{"formula": "amorphous (PbO)0.571(Bi2O3)0.242(WO3)0.186", "xc": "r2SCAN+rVV10", "remark": "a learned potential made the glass; this method failed its lab check; its conductivities tend to be low", "Allen-Feldman thermal conductivity at 300 K [W/m·K]": 0.367, "coefficient of thermal diffusivity at 300 K [mm²/s]": 0.196}
{"formula": "amorphous 55.4SiO2-44.6CaO (mol%)", "xc": "r2SCAN+rVV10", "remark": "a learned potential made the glass", "clamped-ion relative permittivity": 2.64, "total static dielectric constant": 8.23}
{"formula": "amorphous Hf52Al48 oxide", "xc": "r2SCAN+rVV10", "remark": "a learned potential made the glass", "density [g/cm^3]": 7.00}
{"formula": "amorphous Ge23Se58Te19", "xc": "r2SCAN with HSE06's shift", "remark": "a learned potential made the glass", "real part of the refractive index at 1550 nm": 2.847}
{"formula": "amorphous (ZnO)0.87(Al2O3)0.13", "xc": "r2SCAN+rVV10", "remark": "a learned potential made the glass", "density [g/cm^3]": 4.886, "Young's modulus [GPa]": 97.096, "cation coordination number (mean)": 4.186, "mean bond length ⟨d⟩ [Å]": 1.939, "formation energy per atom [eV/atom]": -1.985}
{"formula": "amorphous Si0.79Sr0.16Mg0.05O0.648N0.761", "xc": "r2SCAN+rVV10", "remark": "a learned potential made the glass", "amorphous limit of thermal conductivity (Cahill–Pohl) at 300 K [W/m·K]": 1.2, "high-temperature limit of the Cahill-Pohl minimum thermal conductivity [W/m·K]": 1.5, "longitudinal acoustic (LA) sound velocity v_LA [km/s]": 7.12, "transverse speed of sound [km/s]": 4.14}
{"formula": "amorphous Ge15As29Te10S46", "xc": "r2SCAN+rVV10", "remark": "a learned potential made the glass", "mean Born charge of As [e]": 1.07, "mean Born charge of Ge [e]": 2.69, "mean Born charge of S [e]": -1.46, "mean Born charge of Te [e]": -0.46}
{"formula": "amorphous N57.14Si42.86", "case": "substitutional Ti impurity at the Si site (Ti_Si), avg. over sites", "xc": "HSE06", "remark": "this method missed its lab check in oxides; a learned potential made the glass; only 3 of 6 sites gave a value", "+1 → 0 charge transition level above the valence band top, atoms fixed in the relaxed structure of charge state +1 [eV]": 0.97, "E_CBM − ε_vert(+1→0) [eV]": 3.29}